Simulation summary

We ran LAK on r2SCAN geometries on an In atom (bonded to 6 O at 2.05 to 2.46 Å) in amorphous InGaZnO4 of low density (5.53 g/cm³) (defect-free, quenched sample 6) (remark: such values missed their lab check, which had only other elements; a learned potential made the glass) and found that its C_Q(¹¹⁵In) is 169 MHz.